DFT results

NdZnAsO (space group P4/nmm) by DFT (r2SCAN) → mean Bader atomic volume of neodymium 18.0 Å3, mean Bader atomic volume of zinc 14.1 Å3, mean Bader atomic volume of arsenic 28.4 Å3, mean Bader atomic volume of oxygen 13.2 Å3
yttrium iridium silicide Y5Ir4Si10 (space group P4/mbm, no. 127) by DFT (r2SCAN) → mean Bader atomic volume of yttrium 14.5 Å3, mean Bader atomic volume of iridium 24.2 Å3, mean Bader atomic volume of silicon 17.0 Å3
Sn3AsSe6 (space group P21/m, no. 11) by r2SCAN+rVV10 → mean Bader atomic volume of tin 20.4 Å3, mean Bader atomic volume of arsenic 17.3 Å3, mean Bader atomic volume of selenium 30.1 Å3
Y5In2Ga2 intermetallic (space group Cmce, no. 64) by DFT (r2SCAN) → mean Bader atomic volume of yttrium 18.6 Å3, mean Bader atomic volume of indium 41.0 Å3, mean Bader atomic volume of gallium 33.1 Å3
Sc2HfZr4 (space group R3m) by DFT (r2SCAN) → mean Bader atomic volume of scandium 15.6 Å3, mean Bader atomic volume of hafnium 24.1 Å3, mean Bader atomic volume of zirconium 27.3 Å3
HfTi2Ir3 intermetallic (space group P4/mmm, no. 123) by DFT (r2SCAN) → mean Bader atomic volume of hafnium 12.8 Å3, mean Bader atomic volume of titanium 8.7 Å3, mean Bader atomic volume of iridium 21.1 Å3
lanthanum silver nitride La6AgN3 (space group P21/m, no. 11) by r2SCAN+rVV10 → mean Bader atomic volume of silver 34.6 Å3, mean Bader atomic volume of lanthanum 28.3 Å3, mean Bader atomic volume of nitrogen 16.0 Å3
Y3Zr2NbN6 (space group C2/m) by DFT (r2SCAN) → mean Bader atomic volume of yttrium 12.6 Å3, mean Bader atomic volume of zirconium 11.3 Å3, mean Bader atomic volume of niobium 12.5 Å3, mean Bader atomic volume of nitrogen 13.6 Å3